Calculated properties

HfO2 (Pca21), Zr on Hf's site next to interstitial H, charge +1, C1 symmetry, atom: the defect's H, with 1 O, 1 Zr and 1 Hf as neighbours; DFT-r2SCAN; d(H···O) to the closest acceptor that O–H points towards 1.98 Å; O···O separation in the O–H···O contact with the nearest acceptor that the bond faces 2.71 Å; O–H···O bond angle for the closest acceptor that O–H points towards 130 deg
cubic Y2O3 (Ia-3), interstitial Pt, in the lowest form on its migration path; DFT-PBEsol (remark: a rival form or path lies close; not checked against measurements); trace of the relaxation volume tensor for q = +2, E_F at the VBM 13.7 Å³; relaxation volume (charge state +2, electron reservoir at the CBM) 21.9 Å³